Computed values

A defect pair of substitutional lanthanum on the hafnium site and a vacant oxygen site in monoclinic HfO2 (space group P2_1/c, #14) (3-fold Hf-coordinated O site, mean distance 2.08 Å, total magnetic moment 1 μB for q = 0 and 0 μB for q = -1) was studied in HISS (remark: such values missed their lab check), where its reorganisation energy λ for q = 0, starting at the q = -1 equilibrium geometry equals 1.02 eV, its Huang-Rhys parameter for charge state 0, from the relaxed geometry of charge state -1 equals 29, its effective phonon energy ħΩ in charge state 0, along the 0/-1 configuration coordinate equals 28 meV, its reorganisation energy λ for q = -1, starting at the q = 0 equilibrium geometry equals 0.97 eV, its Huang-Rhys parameter for charge state -1, from the relaxed geometry of charge state 0 equals 29 and its effective phonon energy ħΩ in charge state -1, along the 0/-1 configuration coordinate equals 27 meV.